Calculated properties

Within PBEsol ΔSCF on r2SCAN geometries, Te on Cd's site in zinc-blende CdTe (space group F-43m) (charge 0, atom: Cd with 4 Te at 2.76 to 2.88 Å, 4.6 Å from the defect) (remark: such values missed their lab check, which had only other elements) is found to have a Cd 3d binding energy shift with respect to the pristine bulk of -0.17 eV.